DFT results

1. S4 Sn1 W1 (Cm), 2D form, number of layers: 1: r2SCAN+rVV10 work function φ 6.1 eV
2. SrCaNiZn (R3m): r2SCAN+rVV10 electronic density of states near the Fermi level (within about 0.2 eV) 0.607 states/eV per atom
3. SrScAs (P4/nmm), (100) surface, 10.6 Å film: r2SCAN+SOC work function φ 3.2 eV
4. H1 In1 K1 Sb1 (11-20) surface (R3m), 9.1 Å thick layer: PET-OMat-S+D3(BJ) (machine-learned potential) surface energy per unit area 0.5 J/m^2
5. S1 Sn1 Te1 (R3m), Hf_Sn (3-fold site), 1-in-8 replacement: AM05 electronic density of states near the Fermi level (within about 0.4 eV) 0.348 states/eV per atom
6. Cr1 K3 O8 (I-42m), Ba_K (12-fold site), 1-in-6 replacement: DFT-r2SCAN total magnetic moment per cell 3 μB, maximum spin magnetic moment on a single atom 1.521 μB
7. In1 Pt1 Sr1 (P31m), Sn_In, 1-in-9 replacement: r2SCAN+SOC electronic density of states near the Fermi level (within about 0.4 eV) 0.476 states/eV per atom
8. Ag1 Pd2 Sr5 (Fmmm): DFT (LDA) electronic density of states near the Fermi level (within about 0.4 eV) 0.598 states/eV per atom